First-principles data

Formula & System & Method & Remark & Result \\
\hline
clean α-Al$_2$O$_3$(1$\bar{1}$02) surface & ordered monolayer of the thiol C18H38S (R-SH → RS* + H*, R = octadecyl, H* on a surface anion), Γ = 2.74 molecules nm⁻², 2/cell & optB88-vdW on rev-vdW-DF2 geometries & this kind of calculation missed its lab check; such changes were mostly too negative & WF shift vs. uncoated substrate (flat-band vacuum-level step) 0.14 eV \\
pristine Cu(110) & ordered monolayer of the amine C6H7N (R-NH2 → RNH2*, R = phenyl), Γ = 4.46 molecules nm⁻², 2/cell & r2SCAN+rVV10 on rev-vdW-DF2 geometries & this kind of calculation missed its lab check; such changes were mostly too negative; a thicker slab binds a little more weakly & work-function modification Δϕ due to the coating -1.77 eV \\
bare Pt(111) & ordered monolayer of the phosphonic acid C10H6F17O3P (R-PO(OH)2 → RPO3* + H2, R = 1H,1H,2H,2H-perfluorodecyl), 3.75 molecules per nm², 1 per cell & BEEF-vdW on rev-vdW-DF2 geometries & this kind of calculation missed its lab check; such changes were mostly too negative & work-function modification Δϕ due to the coating 0.85 eV \\
bare AlN(10$\bar{1}$0) surface & ordered monolayer of the phosphonic acid C18H39O3P (R-PO(OH)2 → RPO3H* + H*, R = octadecyl, H* on a surface anion), Γ = 3.24 molecules nm⁻², 1/cell & r2SCAN+rVV10 on rev-vdW-DF2 geometries & this kind of calculation missed its lab check; such changes were mostly too negative; protons moved, so the layer isn't quite the equation's product & WF shift vs. uncoated substrate (flat-band vacuum-level step) 0.81 eV \\
pristine Ag(111) & ordered monolayer of the alkyne C10H18 (R-C≡CH → RCC* + ½ H2, R = octyl), Γ = 5.56 molecules nm⁻², 2/cell & rev-vdW-DF2 & this kind of calculation missed its lab check; such changes were mostly too negative & work-function modification Δϕ due to the coating -1.77 eV \\
bare TiN(100) surface & ordered monolayer of the carboxylic acid C12H24O3 (R-COOH → RCOO* + ½ H2, R = 11-hydroxyundecyl), Γ = 3.2 molecules nm⁻², 2/cell & BEEF-vdW on rev-vdW-DF2 geometries & this kind of calculation missed its lab check; such changes were mostly too negative & work-function modification Δϕ due to the coating 0.06 eV \\
hydroxylated rutile SnO2(110), with 4.7 terminal OH and 4.7 bridging OH per nm² & ordered monolayer of the aminosilane C22H49NSi (O-H* + R-SiMe2(NMe2) → O-SiMe2R* + HNMe2, R = octadecyl), 3.11 molecules per nm², 2 per cell & BEEF-vdW on rev-vdW-DF2 geometries & this kind of calculation missed its lab check; sensitive to the slab's thickness; such changes were mostly too negative & WF shift vs. uncoated substrate (flat-band vacuum-level step) -0.45 eV \\
bare wurtzite ZnO(10-10) & ordered monolayer of the thiol C6HF5S (R-SH → RS* + H*, R = pentafluorophenyl, H* on a surface anion), 3.98 molecules per nm², 2 per cell & BEEF-vdW on rev-vdW-DF2 geometries & this kind of calculation missed its lab check; such changes were mostly too negative & WF shift vs. uncoated substrate (flat-band vacuum-level step) 1.03 eV \\